amorphous ITZO (In:Sn:Zn = 60:30:10); r2SCAN+rVV10 (remark: a learned potential made the glass; this method failed its lab check; its conductivities tend to be low); κAF at 600 K: 0.913 W/(m K)